DFT results

With DFT-PBEsol, we obtain for the neutral Ba_i defect in AlBa2PPt6 [R-3m, rhombohedral] (supercell of 30 atoms) a density of states within about 0.4 eV of the Fermi level of 0.350 states/eV per atom.
With OFR2, we obtain for ordered Ni4Zn1.5Hg1.5Ge [Amm2, orthorhombic] a density of states within about 0.4 eV of the Fermi level of 0.582 states/eV per atom.
Calculations on the (010) surface of AgGaSTe [Cc] (4.2 Å film) with mBEEF yield an ionization potential of 6.05 eV.
Calculations on Ag2Se2SnTe [Cmc21, orthorhombic] with DFT-r2SCAN (remark: doubtful: the gap is so narrow that the bands may be inverted) yield a hole mass (harmonic mean over directions) of 0.365 m_e.
With vdW-DF, we obtain for the (100) surface of LaScRhSi2 [I-4m2] (4.2 Å film) (remark: doubtful) a density of states within about 0.2 eV of the Fermi level of 0.748 states/eV per atom.
With r²SCAN+D3(BJ)-ATM, we obtain for the Cd_Zr defect in GeO4Zr [I41/a, tetragonal] (sublattice concentration 1/4) a net spin moment of the cell of 2 μB and a largest spin moment on one atom of 0.268 μB.
Calculations on the (11-20) surface of MoRu7 [P-6m2] (4.1 Å film) with HISS yield a work function of 4.16 eV.
Calculations on a neutral Ca interstitial in Ca6ZrSe8 [Fm-3m] (30-atom cell, from the pure elements) with DFT-PBEsol (remark: doubtful) yield a formation energy of -1.97 eV.
With HISS, we obtain for AuCsSe3 [C2/c, monoclinic] a calculated smallest direct gap of 2.673 eV.
Calculations on a neutral H interstitial in ScZn2Ge [P4/mmm] (32-atom cell) with WC yield a density of states within about 0.4 eV of the Fermi level of 0.307 states/eV per atom.
Calculations on ordered Ga0.375Al0.625As0.875Sb0.125 [Cm, monoclinic] with DFT-r2SCAN yield a lattice constant a of 13.45 Å, a lattice constant b of 4.060 Å and a lattice constant c of 14.05 Å.
Calculations on the (11-20) MgNSc2 surface [P63/mmc, hexagonal] (film 8.0 angstroms in thickness) with DFT-r2SCAN yield a mean distance to the nearest neighbour of 2.363 Å, a distance between the film's outermost nuclei of 6.471 Å and a shortest distance between two atoms of 2.025 Å.
With r²SCAN+SOC, we obtain for the neutral V_Sc defect (next to 2 C and 1 N) in CNSc4Se2 [P2/m, monoclinic] (supercell of 32 atoms) a density of states within about 0.4 eV of the Fermi level of 0.163 states/eV per atom.
Calculations on a neutral Rb-on-K antisite in Rb2KNiF6 [Fm-3m] (40-atom cell, from the pure elements) with DFT-PBEsol yield a formation energy of 0.25 eV.
With DFT-HSE06, we obtain for Ti3V2Mo [Cmmm] (remark: not the ground state; doubtful: the cell and its end members may not have kept one structure) an energy of mixing from V5Mo and Ti5Mo in the Cmmm structure of 114.5 meV/atom.
Calculations on the Sn_Al defect in ordered In0.25Ga0.25Al0.5N [I-42m, tetragonal] (sublattice concentration 1/8) with DFT-r2SCAN yield a lattice constant a of 4.617 Å, a lattice constant c of 9.147 Å, a mean distance from the doped site to its 4 nearest neighbours of 2.099 Å and a change in volume per atom of 3.320 %.
With HISS, we obtain for the Hg_Au defect in AuInNi4 [F-43m, cubic] (sublattice concentration 1/4) (remark: not the ground state; doubtful) a density of states within about 0.4 eV of the Fermi level of 0.571 states/eV per atom.
With r²SCAN+D3(BJ), we obtain for the Se_Mo defect in cubic perovskite BaMoO3 (sublattice concentration 1/8) (remark: doubtful: the cell's symmetry or starting geometry may have kept it from a lower structure) a substitution energy of 6.20 eV.
With DFT-r2SCAN, we obtain for a neutral Sn vacancy (14-fold site) in NbCo2Sn [Pmma] (32-atom cell) a density of states within about 0.4 eV of the Fermi level of 0.274 states/eV per atom, a spin polarisation near the Fermi level of 78.99 %, a net spin moment of the cell of 19.96 μB and a largest spin moment on one atom of 1.407 μB.
Calculations on the (110) InPdRhY surface [F-43m, cubic] (film 7.0 angstroms in thickness) with HISS yield a work function of 3.67 eV.
With r²SCAN+rVV10, we obtain for the Mn_Zr defect in Co7Ge6Zr4 [Im-3m, cubic] (25% Mn-doped) (remark: doubtful: the run may have ended in a false, metastable or unconverged electronic or spin state) a spin polarisation near the Fermi level of 4.62 % and a largest spin moment on one atom of 3.966 μB.
With vdW-DF2, we obtain for a neutral Al interstitial in Y3IrNi2Al3 [P31m] (27-atom cell, from the pure elements) (remark: doubtful: it includes the strain energy of another functional's geometry) a formation energy of 1.91 eV.
Calculations on the (110) CoGaRuV surface [F-43m, cubic] (film 4.1 angstroms in thickness) with DFT-r2SCAN (remark: doubtful) yield a work function of 4.63 eV.
Calculations on the (110) CaInLaZn surface [F-43m, cubic] (film 10.7 angstroms in thickness) with DFT-HSE06 (remark: doubtful) yield a density of states within about 0.2 eV of the Fermi level of 0.519 states/eV per atom.